Simulation summary

Crystal, Symmetry, Case, Theory, Average volume per atom [Å³ per atom]
cubic Al₄P₃N, P4̄3m, -, GFN1-xTB (tight binding), 19.2
tetragonal ErMo₅, P4/mmm, -, DFT (PBEsol), 16.6
tetragonal CaAl₂S₄, I422, -, r2SCAN meta-GGA, 22.0
tetragonal WMo₈, I4/mmm, "biaxial ε∥ = +1.2%, (100) plane", HSE06 hybrid DFT, 15.7